Simulation summary

The (001) facet of Ge1 Ni5 (Cmme) was studied in DFT-r2SCAN, where its work function equals 4.43 eV. The (011) facet of Ni2 Pd1 Sc6 (Immm) (spin polarisation off) was studied in DFT-r2SCAN, where its work function equals 3.59 eV. The (110) facet of Au3 Ni1 Sc4 (P4/mmm) (spin polarisation off) was studied in DFT-r2SCAN, where its work function equals 3.59 eV. Within DFT-r2SCAN, the (061) surface of Fe2CoAl2B2 (Cmmm) is found to have a work function of 4.74 eV.